With r2SCAN, we obtain for intermetallic Zr6W (space group R-3) a mass per unit volume of 7.884 g cm⁻³, a mean nearest-neighbor separation of 2.833 Å, an a-axis lattice constant of 13.10 Å, a c of 3.107 Å and an avg. NN distance at the Zr site (14 neighbors) of 3.287 Å.
Calculations on Pb3Cd2Se2Te3 (space group Immm) with r2SCAN yield a mass per unit volume of 7.632 g cm⁻³, a mean nearest-neighbor separation of 2.977 Å, an a-axis lattice constant of 4.310 Å, a b of 6.396 Å, a c of 21.90 Å and an avg. NN distance at the Cd site (6 neighbors) of 3.007 Å.
Calculations on intermetallic NiIn5 (space group P4/mmm) with r2SCAN yield a mass per unit volume of 7.763 g cm⁻³, a mean nearest-neighbor separation of 2.924 Å, an a-axis lattice constant of 3.130 Å, a c of 13.81 Å and a shortest Ni nearest-neighbor distance of 2.718 Å.
With HSE06, we obtain for Ag2PbSiSe2Te2 (space group C2) a mass per unit volume of 6.208 g cm⁻³, a mean nearest-neighbor separation of 2.515 Å, an a-axis lattice constant of 11.10 Å, a b of 7.427 Å, a c of 7.040 Å and a conventional unit cell angle β of 127.2 deg.
Calculations on ordered Sn0.5Ge0.5Bi2Te4 (space group C2/m) with r2SCAN+rVV10 yield a mass per unit volume of 7.267 g cm⁻³, a mean nearest-neighbor separation of 3.048 Å, an a-axis lattice constant of 28.24 Å, a b of 4.378 Å, a c of 7.603 Å and a conventional unit cell angle β of 95.31 deg.
Calculations on ordered KTa0.5Nb0.5O3 (space group Fm-3m) with r2SCAN yield a mass per unit volume of 5.842 g cm⁻³, a mean nearest-neighbor separation of 2.161 Å, an a-axis lattice constant of 7.987 Å and a shortest Nb nearest-neighbor distance of 1.998 Å.
With r2SCAN, we obtain for ZrTiIr6 (space group Fm-3m) (+1.6% uniaxial strain along [001]) a mass per unit volume of 17.85 g cm⁻³, a mean nearest-neighbor separation of 2.751 Å, a shortest Ir–neighbor distance in the first coordination shell of 2.751 Å, a longest Ir bond length in the first coordination shell of 2.780 Å and an average strain perpendicular to the loading direction of -0.521 %.
Calculations on CaCrF6 (calcium chromium fluoride) (space group Fm-3m) with r2SCAN yield a mass per unit volume of 2.527 g cm⁻³, a mean nearest-neighbor separation of 1.881 Å, an a-axis lattice constant of 8.151 Å and an avg. NN distance at the Cr site (6 neighbors) of 1.828 Å.
With PBEsol, we obtain for intermetallic ScAuAl (space group P-62c) (ε_biax = +1.6% in the (10-10) plane) a mass per unit volume of 8.073 g cm⁻³, a mean nearest-neighbor separation of 2.712 Å and a strain along the (10-10) plane normal of -1.381 %.
Calculations on Zr2TiS2Se4 (space group P-3m1) with r2SCAN+rVV10 yield a mass per unit volume of 4.801 g cm⁻³, a mean nearest-neighbor separation of 2.609 Å, an a-axis lattice constant of 3.676 Å, a c of 18.04 Å and an avg. NN distance at the Zr site (6 neighbors) of 2.670 Å.
Calculations on LiTcO4 (lithium technetium oxide) (space group Cmcm) with HSE06 yield a mass per unit volume of 3.419 g cm⁻³, a mean nearest-neighbor separation of 1.749 Å, an a-axis lattice constant of 5.755 Å, a b of 8.589 Å, a c of 6.635 Å and an avg. NN distance at the Tc site (4 neighbors) of 1.693 Å.
Calculations on ordered Sn3.5Si0.5C3 (space group R3m) with r2SCAN yield a mass per unit volume of 5.878 g cm⁻³, a mean nearest-neighbor separation of 2.020 Å, an a-axis lattice constant of 3.355 Å, a c of 80.95 Å and an avg. NN distance at the C site (4 neighbors) of 2.002 Å.
Calculations on Pt7Ge (platinum germanide) (space group Fm-3m) (-2% [110] uniaxial strain) with r2SCAN yield a mass per unit volume of 19.60 g cm⁻³, a mean nearest-neighbor separation of 2.731 Å, a shortest Ge–neighbor distance in the first coordination shell of 2.731 Å, a longest Ge bond length in the first coordination shell of 2.813 Å and an average strain perpendicular to the loading direction of 0.800 %.
Calculations on Ti3Ta7 (space group C2/m) with r2SCAN yield a mass per unit volume of 13.17 g cm⁻³, a mean nearest-neighbor separation of 2.821 Å, an a-axis lattice constant of 13.97 Å, a b of 4.641 Å, a c of 5.701 Å and a conventional unit cell angle β of 106.0 deg.
Calculations on KBi2NbSe6 (potassium bismuth niobium selenide) (space group C2/m) with PBEsol yield a mass per unit volume of 5.853 g cm⁻³, a mean nearest-neighbor separation of 2.660 Å, an a-axis lattice constant of 16.00 Å, a b of 7.004 Å, a c of 10.99 Å and a conventional unit cell angle β of 109.4 deg.
With r2SCAN, we obtain for ordered In0.2Ga0.8As0.6P0.4 (space group R3m) a mass per unit volume of 4.953 g cm⁻³, a mean nearest-neighbor separation of 2.421 Å, an a-axis lattice constant of 4.004 Å, a c of 49.30 Å and an avg. NN distance at the P site (4 neighbors) of 2.410 Å.
Calculations on Ga2SSe2 (space group R3m) with r2SCAN+D3(BJ) yield a mass per unit volume of 5.296 g cm⁻³, a mean nearest-neighbor separation of 2.478 Å, an a-axis lattice constant of 3.640 Å, a c of 27.00 Å and an avg. NN distance at the Ga site (6 neighbors) of 2.583 Å.
With r2SCAN, we obtain for AuCu2GeTe4 (space group Ama2) a mass per unit volume of 6.854 g cm⁻³, a mean nearest-neighbor separation of 2.585 Å, an a-axis lattice constant of 8.492 Å, a b of 8.488 Å and a c of 12.20 Å.
Calculations on Nb3Se (niobium selenide) (space group Pm-3n) with r2SCAN yield a mass per unit volume of 8.753 g cm⁻³, a mean nearest-neighbor separation of 2.645 Å, an a-axis lattice constant of 5.139 Å and an avg. NN distance at the Se site (12 neighbors) of 2.873 Å.
Calculations on TlGeP (space group P3m1) with r2SCAN yield a mass per unit volume of 6.563 g cm⁻³, a mean nearest-neighbor separation of 2.491 Å, an a-axis lattice constant of 4.177 Å, a c of 10.32 Å and an avg. NN distance at the Tl site (4 neighbors) of 2.608 Å.
Calculations on Hf2O3 (hafnium oxide) (space group C2/m) with r2SCAN yield a mass per unit volume of 10.45 g cm⁻³, a mean nearest-neighbor separation of 2.135 Å, an a-axis lattice constant of 5.376 Å, a b of 9.168 Å, a c of 5.426 Å and a conventional unit cell angle β of 105.9 deg.
With PBEsol, we obtain for GdHgAsO (space group P4/nmm) a mass per unit volume of 9.891 g cm⁻³, a mean nearest-neighbor separation of 2.550 Å, an a-axis lattice constant of 4.102 Å, a c of 8.955 Å and an avg. NN distance at the Hg site (8 neighbors) of 2.847 Å.
With r2SCAN, we obtain for intermetallic NbRh4Al5 (space group P4/mmm) a mass per unit volume of 7.647 g cm⁻³, a mean nearest-neighbor separation of 2.598 Å, an a-axis lattice constant of 2.960 Å, a c of 15.85 Å and an avg. NN distance at the Nb site (12 neighbors) of 2.889 Å.
Calculations on intermetallic CaMnAlIn2 (space group P4/mmm) with PBEsol (remark: not the ground state; doubtful) yield a mass per unit volume of 5.179 g cm⁻³, a mean nearest-neighbor separation of 2.590 Å, an a-axis lattice constant of 4.935 Å, a c of 4.630 Å and an avg. NN distance at the Ca site (12 neighbors) of 3.419 Å.